LAK predicts that PbGe2Cl6 (space group C2/m, monoclinic) has a computed smallest direct gap of 3.319 eV.
r2SCAN meta-GGA gives ordered Ga0.25Al0.75N (space group Cm, monoclinic) (-1.5% (001) biaxial strain) a volume of 10.4 Å³ per atom.